Calculated properties

r2SCAN+U+rVV10 gives Rb2NiFeCl6 [P4/mmm, #123] an E_hull (compound itself excluded from the hull) of 28 meV per atom.
DFT (PBE) predicts that Si4H [P2/m, #10] has a theoretical smallest valence-to-conduction band separation at the same k-point of 1.28 eV.
DFT (PBE) predicts that CrZrOF5 [Cmcm, #63] has an enthalpy of formation of -3.05 eV atom⁻¹.
r2SCAN meta-GGA gives post-spinel NaRu2O4 a net magnetization of 0.00 μB per atom.
r2SCAN+U gives MnIn4Cr3O14 [R-3, #148] a highest magnetic moment on any atom of 2.70 μ_B, a μ_0M_s of 0.45 T and a lowest energy among non-FM spin configurations, referenced to FM of 7 meV per magnetic atom.
r2SCAN+rVV10 gives Ba7O4I6 [C2/m, #12] a proportion of oxygen p states at the valence band edge of 82 %.
r2SCAN meta-GGA predicts that YAsS [Pnma] has a V/N of 20.9 Å³/atom.
r2SCAN meta-GGA predicts that CsIrS2 [P63/mmc] has a mass per unit volume of 7.19 g/cm3 and an E_hull (compound itself excluded from the hull) of 2 meV per atom.